First-principles data

Calculations on monoclinic RhCuTe₄ [P2/m] with r²SCAN (remark: without LO-TO splitting) yield a maximum zone-center phonon frequency (no LO-TO splitting) of 225 1/cm.